First-principles data

| Crystal | Symmetry | System | Method | Remark | Highest Γ-point phonon frequency [1/cm] |
|---|---|---|---|---|---|
| BiAuOSe | Cmme | - | r2SCAN | without LO-TO splitting | 401 |
| Pd2Si | P-62m | - | r2SCAN | without LO-TO splitting | 356 |
| MgRh5 | R32 | under an applied pressure of 6 GPa | PET-OMAD-S (machine-learned potential) | without LO-TO splitting | 352 |
| Ag2CaPbBr6 | R3 | - | r2SCAN | without LO-TO splitting | 179 |
| TiNb2 | Cmmm | - | r2SCAN | without LO-TO splitting | 231 |
| B2NP | Pmn21 | -1.5% [010] uniaxial strain | PBEsol | without LO-TO splitting | 1022 |
| Nb2Mn3Si | R-3m | - | SevenNet-l3i5 (machine-learned potential) | without LO-TO splitting | 451 |
| Nb3Si5As | C2 | - | PBEsol | without LO-TO splitting | 398 |